Computed values

Crystal & Space group & System & Functional & Remark & Result \\
\hline
elementary step *PF3 → *PF2 + *F on tetragonal-phase MoSi2(110) with mixed Mo/Si termination & - & - & r²SCAN+rVV10//rev-vdW-DF2 & the same calculation in rev-vdW-DF2 missed its lab check & activation barrier from the adsorbed reactant 0.87 eV; energy of the transition state relative to the gas-phase reactant -1.13 eV \\
fluorinated α-Al2O3(0001), θ(F) = 15.3 nm⁻² & - & ligand transfer F* + AlCl2(CH3) → Cl* + AlFCl(CH3), which hands Cl to a top Al atom (originally bonded to 3 O and 3 F), periodic surface cell, 1.37 nm² in area & ωB97M-V//r²SCAN+rVV10 & r2SCAN+rVV10 missed its lab check on barriers; a surface atom is also pulled from its site; the product has a lower form & overall barrier (largest rise from any state to a later one, desorption included) 2.93 eV \\
(101) surface of α-cristobalite SiO2 with a single-silanol density of 4.9 nm⁻² & - & C atom (in C10H10O3Y; bonded to H, 2 C and Y; C-C 1.41 to 1.42 Å, C-Y 2.61 Å; one of 7 alike) of the adsorbed product of the step O-Y(C5H5)2* + O3 → O-Y(C5H5)(C5H5O3)* (earlier: YCp3 binds at O-H and loses Cp as CpH), θ = 0.61 nm⁻² & r²SCAN ΔSCF on r²SCAN+rVV10 geometries & its lab check passed, but had no case like this; the product may have lower forms & core-level C 1s binding energy (from the vacuum level of the adsorbate-free surface, calibrated to one measured line) 289.51 eV \\
amorphous GeSe2 & - & one CH4 molecule, at one cell's lowest site, centred 3.45 Å from the nearest atom of the undisturbed glass, closest contact H to Se 2.98 Å & r²SCAN on r²SCAN+rVV10 geometries & not checked against measurements; a learned potential made the glass & solution energy (from the free gas, negative if bound) -0.05 eV \\
Ti2AlC & P6_3/mmc & Be incorporated on the Ti sublattice (Be_Ti) & r²SCAN & not checked against measurements & solution energy (against bulk Be and bulk Ti) 2.96 eV \\
clean Mo(110) surface & - & band of the symmetric Mo-Si stretch of SiH bonded to three Mo (one mode per cell) at the reacting site after the step SiH3(NiPr2) → SiH3* + NiPr2*, computational cell 1.1 nm² in area & r²SCAN+rVV10 & the product may have lower forms & mean length of the stretching bonds 2.530 Å; Cartesian force constant between the bond's two atoms (along the bond) 5.4 eV/Å² \\
first transition state in the aqueous cleavage of the Si-O bond of Si(OH)3-OSO2OH (a cluster model of SiO2 in sulfuric acid) by OH⁻ with N(CH3)4⁺ & - & 3 further explicit waters, etchant at 1 mol/L, its parts already together, associative path; at this point: Si-O forms & B3LYP-D4/C-PCM & - & Si-O distance (bond to the leaving group) 1.719 Å; magnitude of the imaginary frequency 139 cm-1; Si-O distance (forming bond) 2.303 Å; angle between the forming bond and the bond to the leaving group 175 degrees \\
AlN & - & Si–Ti defect pair (Si_Al–Ti_Al), charge -1, spin 3/2, about C1 symmetry, nucleus: Al with 4 N at 1.84 to 1.95 Å, 2.9 Å from the atom with the most spin & r²SCAN on HSE06 geometries & the isotropic part lacks core polarization & isotropic ²⁷Al hyperfine coupling a 1.19 MHz; axial ²⁷Al hyperfine coupling b (A∥ = a + 2b) 2.39 MHz \\
the transition state of the gas-phase protolysis ScBr3 + CH3C(O)OH → Sc(CH3C(O)O)Br2 + HBr & - & singlet path & ωB97X-D3(BJ) & - & magnitude of the imaginary frequency 396 cm-1; total Hirshfeld charge on the first reactant's atoms -0.02 e \\
TiSi2 & P6_222 & C40, tension ∥ [2-1-10], all other σij = 0 & RPBE & - & true tensile stress (at 1% tensile strain) 2.82 GPa; true tensile stress (at 2.5% tensile strain) 6.71 GPa; true tensile stress (at 5% tensile strain) 12.3 GPa; true tensile stress (at 7.5% tensile strain) 16.6 GPa; true tensile stress (at 10% tensile strain) 19.9 GPa; true tensile stress (at 12.5% tensile strain) 22.0 GPa \\
bilayer of BiTeI (Te-Bi-I from the bottom) on BiTeI (I-Bi-Te from the bottom) midway between AcB CbA and AcB AcB stacking & - & stacking order: bottom → top, anions: uppercase & optB86b-vdW & not checked against measurements; sensitive to the choice of valence shells & energy relative to AcB CbA stacking 13.66 meV per unit cell; interlayer spacing between the facing atomic planes 3.254 Å \\
SiH2(OH)–AsH2 cluster model of As-doped silicon with its Si–As bond cleaved by NH2O⁻ in aqueous solution & - & extra explicit waters: 3, etchant: 1 M, mechanism: associative & r²SCAN-D4/SMD//B3LYP-D4 & this method missed its lab check & Gibbs energy of the reactant complex relative to the separated reactants (25 °C) -22.0 kJ/mol; Gibbs energy of the first transition state relative to the separated reactants (Si-O forms, 25 °C) 12.2 kJ/mol; Gibbs energy of the first intermediate relative to the separated reactants (adduct, 25 °C) -7.9 kJ/mol; Gibbs energy of the second intermediate relative to the separated reactants (with the bond broken and a new group on the center, 25 °C) -28.5 kJ/mol; Gibbs energy of the third transition state relative to the separated reactants (H transfer, 25 °C) -26.2 kJ/mol; Gibbs energy of the product complex relative to the separated reactants (25 °C) -69.8 kJ/mol \\
amorphous In-Ga-Zn oxide (In:Ga:Zn = 1:1:2) & - & Zn atom (with a share of the trapped electrons; neighbours O at 1.97, 2.01 and 2.49 Å; nearest metal Ga at 2.58 Å; 1.67 Å from the defect) at an O vacancy with one H 2.2 Å away (charge -1; as H on metal; the missing O was bonded to 2 Ga and 1 Zn; the metals nearest to the vacant site are Ga at 1.6 Å, Zn at 1.7 Å, Ga at 2.7 Å, Zn at 3.1 Å and Zn at 3.2 Å) & HSE06 ΔSCF on r²SCAN geometries & not checked against measurements; a learned potential made the glass; metals trap two of the electrons, and in HSE06 such forms are almost never as stable as charge +1; includes a lasting rearrangement of the glass; without the cell's charged background, about 0.2 eV higher per unit of positive charge & core-level Zn 2p binding-energy shift (relative to its element's mean in the defect-free film) 0.09 eV \\
amorphous oxide of In and Ga in the atomic ratio 1:1 & - & In atom (neighbours O at 2.04, 2.13, 2.13, 2.16 and 2.24 Å; H at 2.14 Å; nearest metal In at 3.05 Å; 2.14 Å from the defect) at an O vacancy holding one H (charge 0; as H on metal; the missing O was bonded to 3 In and 1 Ga; nearest metals Ga at 1.7 Å, In at 2.2 Å, In at 2.7 Å, In at 2.8 Å and Ga at 3.5 Å) & r²SCAN & a learned potential made the glass; this form is never the stable one in HSE06 & net s spin on the atom (in its PAW sphere) 0.004 electrons; net p spin on the atom (in its PAW sphere) 0.005 electrons; net d spin on the atom (in its PAW sphere) 0.003 electrons \\
2H-MoTe2 (P63/mmc) with S on 6.25% of the Te sites (1.6×10²¹ cm⁻³) & - & bulk layered crystal, periodic array of neutral dopants, at the undoped r2SCAN+rVV10 lattice, no spin-orbit coupling & r²SCAN on r²SCAN+rVV10 geometries & not checked against measurements; the conduction band edge is ill-defined & shift on doping of the lowest level into which the conduction band edge splits -0.051 eV; spectral weight of the lowest level into which the conduction band edge splits 36 %; shift on doping of the second-lowest level into which the conduction band edge splits 0.094 eV; spectral weight of the second-lowest level into which the conduction band edge splits 58 % \\
Si dangling bond (backed by two Si and one O) with added O near the interface of HfO2/SiO2 on Si(001) & - & top interface SiO2/Si(001), no. 1, 0.6 Å on the Si side & TASK & one site in one model; a lower structure may be missing; the passivant also bonds to other atoms; the defect moves or rebonds away from this site; the same calculation in HSE06 missed its lab check & transition level above valence band of Si (+1/-1) 0.63 eV \\